First-principles data

Q: What does r2SCAN+rVV10 give for ScTiNi in Pnma?
A: The density of states within about 0.4 eV of the Fermi level is 0.722 states/eV per atom.

Task: estimate the DFT-r2SCAN result for Sr$_2$Cu$_2$O$_5$ in Pbam (-3% uniaxial strain parallel to [001]).
Answer: density of states within about 0.4 eV of the Fermi level 0.332 states/eV per atom and uniaxial stress, positive in tension -5.497 GPa

Task: estimate the SG4 result for Li$_7$Nb$_{12}$S$_{24}$ in P$\bar{1}$.
Answer: density of states within about 0.4 eV of the Fermi level 0.377 states/eV per atom

Q: What does DFT-r2SCAN give for Ta$_2$InSe$_2$S$_2$ in Cc (Cc-type order, 57% pairs of dissimilar atoms)?
A: The density of states within about 0.4 eV of the Fermi level is 0.339 states/eV per atom and the energy relative to the Imm2 order is 4.352 meV/atom.

Q: What does DFT (LDA) give for HfRuRhIn in F-43m (remark: doubtful)?
A: The density of states within about 0.4 eV of the Fermi level is 0.222 states/eV per atom.

Q: What does WC give for La$_2$NiGa$_{10}$ in I4/mmm?
A: The density of states within about 0.4 eV of the Fermi level is 0.276 states/eV per atom.

Q: What does vdW-DF3-opt2 give for ZrNb2WS8 in P3m1?
A: The density of states within about 0.4 eV of the Fermi level is 0.461 states/eV per atom.

Task: estimate the DFT-r2SCAN result for Ca$_2$CrP$_3$ in P$\bar{1}$.
Answer: density of states within about 0.4 eV of the Fermi level 0.383 states/eV per atom, shear modulus (Hill average) 29.44 GPa, Young's modulus (Hill average) 74.37 GPa, Poisson's ratio (Hill average) 0.263, longitudinal speed of sound in a polycrystal 5.486 km/s and transverse speed of sound in a polycrystal 3.111 km/s

Task: estimate the vdW-DF-cx result for In$_7$AlSb$_8$ in Pmm2 (remark: doubtful).
Answer: density of states within about 0.4 eV of the Fermi level 0.442 states/eV per atom

Task: estimate the DFT-r2SCAN result for TiV3Mn4 in Pmmm (remark: doubtful).
Answer: density of states within about 0.4 eV of the Fermi level 0.412 states/eV per atom, spin polarisation near the Fermi level -40.68 % and largest spin moment on one atom 1.422 μB

Task: estimate the DFT-r2SCAN result for TaV2Ni6Hg3 in Cmmm (on the lattice of TaV2Ni6Zn3).
Answer: density of states within about 0.4 eV of the Fermi level 0.652 states/eV per atom, shear modulus (Hill average) 90.40 GPa, Young's modulus (Hill average) 248.9 GPa, Poisson's ratio (Hill average) 0.377, longitudinal speed of sound in a polycrystal 5.665 km/s and transverse speed of sound in a polycrystal 2.517 km/s

Task: estimate the DFT-PBEsol result for Pt$_3$In$_7$ in Im$\bar{3}$m (remark: doubtful).
Answer: density of states within about 0.4 eV of the Fermi level 0.284 states/eV per atom

Q: What does DFT-PBEsol give for güggenite (MgCu$_2$O$_3$) (strained +6.75% in shear between [001] and [010])?
A: The density of states within about 0.4 eV of the Fermi level is 0.362 states/eV per atom, the energy relative to the unstrained cell is 4.818 meV/atom and the shear stress is 2.318 GPa.

Q: What does DFT-HSE06 give for Zr$_4$In$_2$AlGa in Cmmm ((001) in-plane biaxial strain of +2%)?
A: The density of states within about 0.4 eV of the Fermi level is 0.520 states/eV per atom, the energy relative to the unstrained cell is 10.74 meV/atom and the mean in-plane stress, positive in tension is 4.141 GPa.

Q: What does DFT-PBEsol give for V$_6$Pt$_7$ in R$\bar{3}$m?
A: The density of states within about 0.4 eV of the Fermi level is 1.004 states/eV per atom, the spin polarisation near the Fermi level is 18.49 % and the largest spin moment on one atom is 1.918 μB.

Task: estimate the DFT (LDA) result for In$_3$HfRh$_8$ in P3m1 (with the lattice vectors of Cd$_3$HfRh$_8$).
Answer: density of states within about 0.4 eV of the Fermi level 0.902 states/eV per atom

Task: estimate the DFT-HSE06 result for V$_{10}$Ru in C2/m ((001) in-plane biaxial strain of -2%).
Answer: density of states within about 0.4 eV of the Fermi level 0.896 states/eV per atom, energy relative to the unstrained cell 4.974 meV/atom and mean in-plane stress, positive in tension -2.999 GPa

Q: What does optB88-vdW give for Zr2MoSn2Se10 in P3m1?
A: The density of states within about 0.4 eV of the Fermi level is 0.291 states/eV per atom.

Q: What does r2SCAN+SOC give for Zr$_4$TaGe$_3$ in I4/mcm?
A: The density of states within about 0.4 eV of the Fermi level is 0.605 states/eV per atom.

Task: estimate the DFT-PBEsol result for ZrNbMo$_2$N$_4$ in P$\bar{3}$m1 (remark: doubtful: the average over energy may be far from the value at the Fermi level itself, and can even change the other way).
Answer: density of states within about 0.4 eV of the Fermi level 0.484 states/eV per atom

Q: What does DFT-PBEsol give for InAl$_5$P$_3$Sb$_3$ in P3m1?
A: The density of states within about 0.4 eV of the Fermi level is 0.091 states/eV per atom.

Task: estimate the WC result for SrCaPt$_6$Al$_4$ in P6/mmm (with the lattice vectors of SrCaPt$_6$Ga$_4$) (remark: doubtful).
Answer: density of states within about 0.4 eV of the Fermi level 0.266 states/eV per atom

Q: What does DFT-r2SCAN give for RuFeCoGa in F$\bar{4}$3m?
A: The density of states within about 0.4 eV of the Fermi level is 0.580 states/eV per atom, the spin polarisation near the Fermi level is -21.64 % and the largest spin moment on one atom is 3.011 μB.

Task: estimate the DFT-r2SCAN result for Ga$_4$Al$_3$N$_4$As$_3$ in R3m.
Answer: density of states within about 0.4 eV of the Fermi level 0.075 states/eV per atom